DFT results

crystal & symmetry & case & method & remark & result \\
\hline
diamond cubic silicon & No. 227 & $\mathrm{Zn_{Si}}$ center, net spin 1 μB at charge -1 and 0 μB at charge -2 & HISS + one-dimensional multiphonon theory with HSE06 coupling & this level is far from its measurements; from an extrapolated curve; other routes probably dominate; such values missed their lab check badly, and real capture can be far faster & direct multiphonon-emission cross section for valence-band hole capture at 300 K, q = -2 4.2e-20 cm² \\
beta-silicon nitride & - & $\mathrm{Nb_{Si}}$ center, net spin 0 μB at charge +1 and 1 μB at charge 0 & HSE06 + one-dimensional multiphonon theory & other routes probably dominate; such values missed their lab check badly, and real capture can be far faster & direct multiphonon-emission cross section for valence-band hole capture at 300 K, q = 0 4.1e-23 cm²; direct multiphonon-emission cross section for valence-band hole capture at 150 K, q = 0 2.3e-23 cm²; direct multiphonon-emission cross section for valence-band hole capture at 450 K, q = 0 1.3e-22 cm²; hole trapping coefficient at 300 K via direct multiphonon emission, trap charge state 0 prior to capture 4.8e-16 cm³/s; E$_{a}$(σ$_{p}$) near 300 K, q = 0 before capture 0.05 eV \\
4H-SiC & P63mc & interstitial Rh, net spin 2 μB at charge +1 and 1 μB at charge 0, in a metastable form at charge 0 & r²SCAN + one-dimensional multiphonon theory with HSE06 coupling & the spin is unsure; the carrier changes its orbital on the way; one vibration describes it poorly; depends on where the coupling is taken; such values missed their lab check badly, and real capture can be far faster & direct multiphonon-emission cross section for valence-band hole capture at 300 K, q = 0 2.9e-17 cm² \\
alpha-quartz silica & - & $\mathrm{H_{i}}$ center, net spin 0 μB at charge +1 and 1 μB at charge 0 & r²SCAN + one-dimensional multiphonon theory with HSE06 coupling & a lower electronic state was found; one charge is never the lowest (negative U); one vibration describes it poorly; from an extrapolated curve; other routes probably dominate; such values missed their lab check badly, and real capture can be far faster & direct multiphonon electron capture cross-section at 300 K, charge state +1 1.9e-19 cm² \\